BaVO3 [I4/mmm]
functional: r²SCANh
calculated minimum direct band gap: 1.38 eV
ρ_calc: 6.40 g/cm3
ΔE vs. competing phases: 86 meV/atom

AlMo(BO3)2 [R-3, No. 148]
functional: r²SCAN+U
calculated minimum direct band gap: 4.44 eV

AlTaO4 [I41md, No. 109]
functional: HSE06
calculated minimum direct band gap: 4.31 eV

K4Mg2OsNbO6F6 [I4/mmm]
functional: HSE06
calculated minimum direct band gap: 2.02 eV

Na2CoO3 [Cmc21, No. 36]
functional: HSE06
calculated minimum direct band gap: 2.97 eV

BeF2 [Ia-3d, No. 230]
functional: r²SCAN0
calculated minimum direct band gap: 11.43 eV
ρ_calc: 2.26 g/cm3
ΔE vs. competing phases: 97 meV/atom
experiment: BeF2 (amorphous): density 1.986 g/cm³ (298 K)

KP3I4 [P-1, No. 2]
functional: HSE06
calculated minimum direct band gap: 2.40 eV
calculated band gap with SOC: 2.29 eV

Ba6Bi2O11 [P1], no spin
functional: r2SCAN
calculated minimum direct band gap: 2.18 eV

Th2HfO6 [Pbcn, No. 60]
functional: HSE06
calculated minimum direct band gap: 6.46 eV

alpha-Li3N
functional: HSE06
calculated minimum direct band gap: 2.22 eV

V(AsO4)F [C2/m]
functional: r²SCAN+U+rVV10
calculated minimum direct band gap: 1.32 eV

MnFe3F10 [P1]
functional: r²SCAN+U
calculated minimum direct band gap: 1.19 eV